First-principles data

- CF3/Cu(111), clean surface, associative (non-dissociative) adsorption at 1.14 nm⁻²: vdW-DF2 shortest bond from adsorbate C to surface Cu 2.03 Å